Computed values

At the a mean-field microkinetic model on RPBE//rev-vdW-DF2 (worse than guessing on published processes) level, thermal AB-cycle ALD of WSi2 (A = WOF4, B = SiH3Cl) on Si-terminated tetragonal WSi2(112) (doses: 10 Pa for 2 s then 100 Pa for 10 s, with 5 s purges) (remark: this model missed its lab check; some by-products' volatility is assumed; saturation is unsure, as dense layers rebuild the surface; no growth of WSi2; that may be false, as this functional puts deposition too far uphill) shows a net growth per cycle (GPC) of Si at 100 °C of 0.00 atoms/nm², a net growth per cycle (GPC) of W at 100 °C of 0.00 atoms/nm², a net growth per cycle (GPC) of Si at 200 °C of 0.00 atoms/nm², a net growth per cycle (GPC) of W at 200 °C of 0.00 atoms/nm², a net growth per cycle (GPC) of Si at 400 °C of 0.012 atoms/nm² and a net growth per cycle (GPC) of W at 400 °C of 0.0062 atoms/nm².
According to a mean-field microkinetic model on rev-vdW-DF2 (worse than guessing on published processes), thermal ALD of TiSi2 on Si-terminated C54-TiSi2(111) from Ti(CH3)2Cp2, then SiH3CH3 (doses: 10 Pa for 2 s then 100 Pa for 10 s, with 5 s purges) (remark: this model missed its lab check; the model has no sink for the precursor's carbon, so any that stays limits growth; saturation is unsure, as dense layers rebuild the surface; no growth of TiSi2, with solid C favoured; that may be false, as this functional puts deposition too far uphill) has a net growth per cycle (GPC) of Si at 200 °C of 0.00 atoms/nm², a net growth per cycle (GPC) of Ti at 200 °C of 0.00 atoms/nm², a net growth per cycle (GPC) of Si at 300 °C of 0.00 atoms/nm², a net growth per cycle (GPC) of Ti at 300 °C of 0.00 atoms/nm², a net growth per cycle (GPC) of Si at 400 °C of 0.00 atoms/nm² and a net growth per cycle (GPC) of Ti at 400 °C of 0.00 atoms/nm².
According to a mean-field microkinetic model on rev-vdW-DF2 (worse than guessing on published processes), TaI5/Si2Cl6/H2 thermal ALD of TaSi2 (dosed in that order) on Si-terminated TaSi2(10-12) (doses: 10 Pa for 2 s then 100 Pa for 10 s then 100 Pa for 10 s, with 5 s purges) (remark: this model missed its lab check; growth from the precursor alone may be false; no growth of TaSi2, with solid Ta3I7 favoured; that may be false, as this functional puts deposition too far uphill; not yet steady) has a net growth per cycle (GPC) of Si at 200 °C of -0.036 atoms/nm² and a net growth per cycle (GPC) of Ta at 200 °C of -0.018 atoms/nm².